Simulation summary

alpha-quartz SiO2, Si vacancy, overall spin moment 1 μB when the defect charge is -1, 0 μB when it is -2, metastable arrangement when it is -1 by r2SCAN meta-GGA (remark: one charge is never the lowest (negative U); such energies were too low in their lab check) -> vertical emission energy for radiative electron capture at charge state -1 2.29 eV, E_abs for electron photoemission to the conduction band from q = -2 (vertical) 4.63 eV, vertical optical emission energy, defect to valence band, charge -2 before capture 1.98 eV, Franck-Condon photoionization energy for hole release from charge -1 4.32 eV
bcc Mo(110) / 3 atomic planes of Ta-terminated rock-salt TaN(111) / CsCl-type NiAl(110) junction, bottom-to-top order, 6:5:4 commensurate interface supercell (surface cells per layer), max. strain 3.6%, layer-to-layer twist of close-packed rows 19°, then 25° by DFT (PBEsol) (remark: the same calculation in r2SCAN missed its lab check; an idealized interface) -> work of adhesion of the interface between the lower Mo and the TaN layer 5.18 J m⁻², adhesion work between TaN and the top NiAl 4.10 J m⁻²